1. ZrCl$_{4}$ adsorbed on Ru(0001)-(2×2)-O with 0.25 ML O in hcp hollows, coverage 0.99 per nm², intact: r2SCAN+rVV10 closest bonding distance of adsorbate Zr to surface Ru 2.73 Å, closest bonding distance of adsorbate Cl to surface Ru 2.48 Å, closest bonding distance of adsorbate Zr to surface O 2.02 Å, largest Zr-Cl bond length change, adsorbed minus free molecule 0.230 Å
2. ZrCl$_{4}$ adsorbed on the clean RuAl(110) surface, coverage 1.00 per nm², intact: rev-vdW-DF2 closest bonding distance of adsorbate Zr to surface Ru 2.33 Å